First-principles data

compound; system; functional; remark; result
pristine anatase TiO2(101); etch step NF3(g) → F (on 1 Ti) + F (on 2 Ti) + NF (on 1 O), which frees NOF, with the surface's Ti-O and Ti-O parted (NF3 breaking its N-F bond), periodic surface cell, 1.16 nm² in area; HSE06-D3(BJ)//r2SCAN+rVV10; not checked against measurements; "barrier height measured from the adsorbed state 1.08 eV; E_TS − E_separated reactants 0.73 eV; transition-state energy relative to the final state, E_TS − E_FS 4.37 eV; effective barrier, defined as the largest rise from any state to a later state 1.08 eV"
otherwise bare Si(001)-2×1 surface with rebonded SB-type steps; reaction CH3* + H* → CH4(g) (recombinative desorption) at the two atoms of the upper terrace's last dimer (Si-CH3 and Si-H), slab model with a 4.73 nm² lateral cell; HSE06-D3(BJ)//r2SCAN+rVV10; "r2SCAN+rVV10 missed its lab check on barriers; the steps were kept buckled, though a level form with spins is lower in some methods"; "activation energy 2.83 eV; E_b,rev referenced to the adsorbed products 1.18 eV"
α-cristobalite SiO2(101) with 4.9 single silanols per nm²; reaction O-H* + SnMe4 → O-SnMe3* + CH4 (first ligand exchange), 1.63 nm² cell; r2SCAN+rVV10; this method missed its lab check on barriers; "intrinsic activation energy (adsorbed state to transition state) 1.12 eV; barrier height measured from the separated reactants 0.61 eV; reverse activation barrier E_a,r with respect to the adsorbed products 2.08 eV; overall barrier for reaction and desorption, taken as the largest uphill energy difference from any earlier to any later state 1.12 eV"
(0001) face of beta-Si3N4 carrying 6.0 NH2 and 6.0 NH groups per square nanometer; "etch step (*N)2SiF2 + CHF3(g) → (*N)SiF3 + *N(CHF2) (CHF3 breaking the Si-N back bond; once the site has reacted with 1 HF; the site also has a dative bond to *NH2), simulation box with 1.50 nm² in-plane area"; rev-vdW-DF2//r2SCAN+rVV10; r2SCAN+rVV10 missed its lab check on barriers; "barrier height ΔE‡ above the adsorbed pre-reaction complex 2.93 eV; energy of the transition state with respect to the infinitely separated reactants 2.49 eV; back-reaction barrier 2.28 eV"
H-covered Ge(110) surface, apart from the reacting sites; "reaction PH2* + H* → PH* + H2(g) (elimination from an adsorbed fragment; the group's H leaves with the other site's H) at two bonded surface atoms (Ge-PH2 and Ge-H), slab model with a 1.36 nm² lateral cell"; rev-vdW-DF2//r2SCAN+rVV10; not checked against measurements; "activation energy 1.73 eV; energetic span of the reaction path, desorption included (largest rise from any state to a later one) 1.85 eV"
otherwise bare GaAs(110); reaction CH3* + H* → CH4(g) (recombinative desorption) at two bonded surface atoms (Ga-CH3 and Bi-H), slab model with a 1.35 nm² lateral cell; HSE06-D3(BJ)//r2SCAN+rVV10; r2SCAN+rVV10 missed its lab check on barriers; "activation energy 0.95 eV; E_b,rev referenced to the adsorbed products 1.90 eV"
hydroxylated α-Al2O3(0001), with 15.3 bridging OH per nm²; "reaction O-H* + O-Sn(OH)3* → (O)2Sn(OH)2* + H2O (condensation; following O-H* + SnCl4 → O-SnCl3* + HCl and then O-SnCl3* + H2O → O-SnCl2(OH)* + HCl and then O-SnCl2(OH)* + H2O → O-SnCl(OH)2* + HCl and then O-SnCl(OH)2* + H2O → O-Sn(OH)3* + HCl; the grafted Sn is bonded to one O and two OH of the surface), 1.37 nm² cell"; r2SCAN+rVV10; "not checked against measurements; a higher saddle may lie on the way"; "activation energy 0.60 eV; reverse activation barrier E_a,r with respect to the adsorbed products 0.19 eV; overall barrier for reaction and desorption, taken as the largest uphill energy difference from any earlier to any later state 1.56 eV"
ScF3(100) (5-fold-coordinated site); "ligand transfer F* + AlCl(CH3)2 → Cl* + AlF(CH3)2, which hands Cl to a top Sc atom (originally bonded to 5 F; already with 2 Cl in place of as many F), periodic surface cell, 1.62 nm² in area"; HSE06-D3(BJ)//r2SCAN+rVV10; "r2SCAN+rVV10 missed its lab check on barriers; a lower path may exist; other bonds change too; the barrier may be largely the molecule's release from another site"; "barrier height measured from the adsorbed state 1.56 eV; E_TS − E_separated reactants -0.72 eV; reverse barrier height referenced to the adsorbed products 0.84 eV; effective barrier including desorption, defined as the largest rise from any state to a later state 1.97 eV"
chlorine-passivated (2×1) reconstruction of the germanium (001) surface, outside the reaction site; reaction F* + H* → HF(g) (recombinative desorption) at the two atoms of one dimer (Ge-F and Sn-H), slab model with a 2.56 nm² lateral cell; r2SCAN+rVV10; this method missed its lab check on barriers; "activation energy 1.60 eV; E_b,rev referenced to the adsorbed products 1.03 eV"
aminated monoclinic HfO2(001), with 3.8 bridging NH2 and 3.8 bridging OH per nm²; reaction N-H* + ZnEt2 → N-ZnEt* + C2H6 (first ligand exchange), simulation box cross-sectional area: 1.06 nm2; rev-vdW-DF2//r2SCAN+rVV10; r2SCAN+rVV10 missed its lab check on barriers; "intrinsic activation energy (adsorbed state to transition state) 1.40 eV; barrier height measured from the separated reactants 0.58 eV; reverse activation barrier E_a,r with respect to the adsorbed products 1.54 eV; overall barrier for reaction and desorption, taken as the largest uphill energy difference from any earlier to any later state 1.40 eV"